DFT results

CeLa2K3S6 [C2/m]; r2SCAN+rVV10 shifted to the HSE06 gap; photon energy at which the direct absorption coefficient reaches 1 μm⁻¹ 3.14 eV; calculated absorption onset relative to the band gap 0.11 eV; photon energy at which the direct absorption coefficient reaches 10 μm⁻¹ 5.40 eV; optical absorption coefficient for vertical transitions at a wavelength of 589 nm 0.00 per μm; photovoltaic efficiency limit of a 0.5 μm film from direct optical transitions 2.1 %
CrBiO3 [P21/c]; r2SCAN+U shifted to the HSE06 gap; photon energy at which the direct absorption coefficient reaches 1 μm⁻¹ 3.02 eV; calculated absorption onset relative to the band gap 0.16 eV; photon energy at which the direct absorption coefficient reaches 10 μm⁻¹ 3.56 eV; optical absorption coefficient for vertical transitions at a wavelength of 589 nm 0.00 per μm; photovoltaic efficiency limit of a 0.5 μm film from direct optical transitions 4.2 %
C4H10Cl4HfSe2 [P21]; r2SCAN+rVV10 shifted to the HSE06 gap; photon energy at which the direct absorption coefficient reaches 1 μm⁻¹ 4.57 eV; calculated absorption onset relative to the band gap 0.01 eV; photon energy at which the direct absorption coefficient reaches 10 μm⁻¹ 4.73 eV; optical absorption coefficient for vertical transitions at a wavelength of 589 nm 0.00 per μm; photovoltaic efficiency limit of a 0.5 μm film from direct optical transitions 0.0 %
Cr2S3O12 [R-3]; r2SCAN+U shifted to the HSE06 gap; photon energy at which the direct absorption coefficient reaches 1 μm⁻¹ 4.87 eV; calculated absorption onset relative to the band gap 0.07 eV; photon energy at which the direct absorption coefficient reaches 10 μm⁻¹ 5.03 eV; optical absorption coefficient for vertical transitions at a wavelength of 589 nm 0.00 per μm; photovoltaic efficiency limit of a 0.5 μm film from direct optical transitions 0.0 %
C11H9NO2Se [P-1]; r2SCAN+rVV10 shifted to the HSE06 gap; photon energy at which the direct absorption coefficient reaches 1 μm⁻¹ 4.94 eV; calculated absorption onset relative to the band gap 0.09 eV; photon energy at which the direct absorption coefficient reaches 10 μm⁻¹ 5.39 eV; optical absorption coefficient for vertical transitions at a wavelength of 589 nm 0.00 per μm; photovoltaic efficiency limit of a 0.5 μm film from direct optical transitions 0.0 %
HgErCsS3 [Cmcm]; r2SCAN+rVV10 shifted to the HSE06 gap (remark: 4f levels left out); photon energy at which the direct absorption coefficient reaches 1 μm⁻¹ 3.13 eV; calculated absorption onset relative to the band gap 0.08 eV; photon energy at which the direct absorption coefficient reaches 10 μm⁻¹ 3.90 eV; optical absorption coefficient for vertical transitions at a wavelength of 589 nm 0.00 per μm; photovoltaic efficiency limit of a 0.5 μm film from direct optical transitions 3.4 %
SiO2 [Cmce]; r2SCAN shifted to the HSE06 gap; photon energy at which the direct absorption coefficient reaches 1 μm⁻¹ 9.00 eV; calculated absorption onset relative to the band gap 1.82 eV; photon energy at which the direct absorption coefficient reaches 10 μm⁻¹ 9.52 eV; optical absorption coefficient for vertical transitions at a wavelength of 589 nm 0.00 per μm; photovoltaic efficiency limit of a 0.5 μm film from direct optical transitions 0.0 %
Rb4PdSi2O7 [P-1]; r2SCAN shifted to the HSE06 gap; photon energy at which the direct absorption coefficient reaches 1 μm⁻¹ 5.09 eV; calculated absorption onset relative to the band gap 1.08 eV; photon energy at which the direct absorption coefficient reaches 10 μm⁻¹ 5.28 eV; optical absorption coefficient for vertical transitions at a wavelength of 589 nm 0.00 per μm; photovoltaic efficiency limit of a 0.5 μm film from direct optical transitions 0.0 %
PbCuF4 [I4/mcm]; r2SCAN shifted to the HSE06 gap; photon energy at which the direct absorption coefficient reaches 1 μm⁻¹ 4.26 eV; calculated absorption onset relative to the band gap 0.11 eV; photon energy at which the direct absorption coefficient reaches 10 μm⁻¹ 4.41 eV; optical absorption coefficient for vertical transitions at a wavelength of 589 nm 0.00 per μm; photovoltaic efficiency limit of a 0.5 μm film from direct optical transitions 0.0 %
C13H12N4O [P21]; r2SCAN+rVV10 shifted to the HSE06 gap; photon energy at which the direct absorption coefficient reaches 1 μm⁻¹ 4.61 eV; calculated absorption onset relative to the band gap 0.06 eV; photon energy at which the direct absorption coefficient reaches 10 μm⁻¹ 4.63 eV; optical absorption coefficient for vertical transitions at a wavelength of 589 nm 0.00 per μm; photovoltaic efficiency limit of a 0.5 μm film from direct optical transitions 0.0 %
VKCl4 [I-4]; r2SCAN+U+rVV10 shifted to the HSE06 gap; photon energy at which the direct absorption coefficient reaches 1 μm⁻¹ 3.54 eV; calculated absorption onset relative to the band gap 0.12 eV; photon energy at which the direct absorption coefficient reaches 10 μm⁻¹ 3.66 eV; optical absorption coefficient for vertical transitions at a wavelength of 589 nm 0.00 per μm; photovoltaic efficiency limit of a 0.5 μm film from direct optical transitions 1.0 %
NiBr2 [R-3m]; r2SCAN+U+rVV10 shifted to the HSE06 gap; photon energy at which the direct absorption coefficient reaches 1 μm⁻¹ 3.75 eV; calculated absorption onset relative to the band gap 0.33 eV; photon energy at which the direct absorption coefficient reaches 10 μm⁻¹ 3.99 eV; optical absorption coefficient for vertical transitions at a wavelength of 589 nm 0.00 per μm; photovoltaic efficiency limit of a 0.5 μm film from direct optical transitions 0.6 %
TaLiO3 [P-1]; r2SCAN shifted to the HSE06 gap; photon energy at which the direct absorption coefficient reaches 1 μm⁻¹ 5.98 eV; calculated absorption onset relative to the band gap 0.07 eV; photon energy at which the direct absorption coefficient reaches 10 μm⁻¹ 6.18 eV; optical absorption coefficient for vertical transitions at a wavelength of 589 nm 0.00 per μm; photovoltaic efficiency limit of a 0.5 μm film from direct optical transitions 0.0 %
C30H28O4S4 [P-1]; r2SCAN+rVV10 shifted to the HSE06 gap; photon energy at which the direct absorption coefficient reaches 1 μm⁻¹ 3.94 eV; calculated absorption onset relative to the band gap 0.02 eV; photon energy at which the direct absorption coefficient reaches 10 μm⁻¹ 4.04 eV; optical absorption coefficient for vertical transitions at a wavelength of 589 nm 0.00 per μm; photovoltaic efficiency limit of a 0.5 μm film from direct optical transitions 0.1 %
Cr2TlRb3O8 [P-3m1]; r2SCAN shifted to the HSE06 gap; photon energy at which the direct absorption coefficient reaches 1 μm⁻¹ 3.76 eV; calculated absorption onset relative to the band gap 0.07 eV; photon energy at which the direct absorption coefficient reaches 10 μm⁻¹ 3.76 eV; optical absorption coefficient for vertical transitions at a wavelength of 589 nm 0.00 per μm; photovoltaic efficiency limit of a 0.5 μm film from direct optical transitions 0.4 %
PtBeF6 [R-3]; r2SCAN shifted to the HSE06 gap; photon energy at which the direct absorption coefficient reaches 1 μm⁻¹ 4.62 eV; calculated absorption onset relative to the band gap 0.15 eV; photon energy at which the direct absorption coefficient reaches 10 μm⁻¹ 4.84 eV; optical absorption coefficient for vertical transitions at a wavelength of 589 nm 0.00 per μm; photovoltaic efficiency limit of a 0.5 μm film from direct optical transitions 0.0 %
TaKF6 [P42/mcm]; r2SCAN shifted to the HSE06 gap; photon energy at which the direct absorption coefficient reaches 1 μm⁻¹ 8.71 eV; calculated absorption onset relative to the band gap 0.08 eV; photon energy at which the direct absorption coefficient reaches 10 μm⁻¹ 8.91 eV; optical absorption coefficient for vertical transitions at a wavelength of 589 nm 0.00 per μm; photovoltaic efficiency limit of a 0.5 μm film from direct optical transitions 0.0 %
C12H15NO6 [P21]; r2SCAN+rVV10 shifted to the HSE06 gap; photon energy at which the direct absorption coefficient reaches 1 μm⁻¹ 4.26 eV; calculated absorption onset relative to the band gap 0.05 eV; photon energy at which the direct absorption coefficient reaches 10 μm⁻¹ 5.21 eV; optical absorption coefficient for vertical transitions at a wavelength of 589 nm 0.00 per μm; photovoltaic efficiency limit of a 0.5 μm film from direct optical transitions 0.0 %
BaSiH6 [R-3m]; r2SCAN shifted to the HSE06 gap; photon energy at which the direct absorption coefficient reaches 1 μm⁻¹ 4.18 eV; calculated absorption onset relative to the band gap 1.45 eV; photon energy at which the direct absorption coefficient reaches 10 μm⁻¹ 4.83 eV; optical absorption coefficient for vertical transitions at a wavelength of 589 nm 0.00 per μm; photovoltaic efficiency limit of a 0.5 μm film from direct optical transitions 0.0 %
VNdO3 [P-1]; r2SCAN+U shifted to the HSE06 gap (remark: 4f levels left out); photon energy at which the direct absorption coefficient reaches 1 μm⁻¹ 2.87 eV; calculated absorption onset relative to the band gap 0.09 eV; photon energy at which the direct absorption coefficient reaches 10 μm⁻¹ 2.98 eV; optical absorption coefficient for vertical transitions at a wavelength of 589 nm 0.00 per μm; photovoltaic efficiency limit of a 0.5 μm film from direct optical transitions 5.1 %
CsBa2SnS4Cl [I4/mcm]; r2SCAN+rVV10 shifted to the HSE06 gap; photon energy at which the direct absorption coefficient reaches 1 μm⁻¹ 3.91 eV; calculated absorption onset relative to the band gap 0.54 eV; photon energy at which the direct absorption coefficient reaches 10 μm⁻¹ 4.16 eV; optical absorption coefficient for vertical transitions at a wavelength of 589 nm 0.00 per μm; photovoltaic efficiency limit of a 0.5 μm film from direct optical transitions 0.1 %
MgGeWO6 [P-31c]; r2SCAN shifted to the HSE06 gap; photon energy at which the direct absorption coefficient reaches 1 μm⁻¹ 4.21 eV; calculated absorption onset relative to the band gap 0.29 eV; photon energy at which the direct absorption coefficient reaches 10 μm⁻¹ 4.41 eV; optical absorption coefficient for vertical transitions at a wavelength of 589 nm 0.00 per μm; photovoltaic efficiency limit of a 0.5 μm film from direct optical transitions 0.0 %
ZnAg2CaF8 [P-1]; r2SCAN shifted to the HSE06 gap; photon energy at which the direct absorption coefficient reaches 1 μm⁻¹ 2.90 eV; calculated absorption onset relative to the band gap 0.04 eV; photon energy at which the direct absorption coefficient reaches 10 μm⁻¹ 3.06 eV; optical absorption coefficient for vertical transitions at a wavelength of 589 nm 0.00 per μm; photovoltaic efficiency limit of a 0.5 μm film from direct optical transitions 5.7 %
PbC4N6 [Pnma]; r2SCAN shifted to the HSE06 gap with spin–orbit coupling; photon energy at which the direct absorption coefficient reaches 1 μm⁻¹ 4.21 eV; calculated absorption onset relative to the band gap 0.00 eV; photon energy at which the direct absorption coefficient reaches 10 μm⁻¹ 4.43 eV; optical absorption coefficient for vertical transitions at a wavelength of 589 nm 0.00 per μm; photovoltaic efficiency limit of a 0.5 μm film from direct optical transitions 0.0 %